Computed values

Within r2SCAN+rVV10, MgCd2BeS4 in Pc is found to have an atomic volume of 21.2 Å³/atom.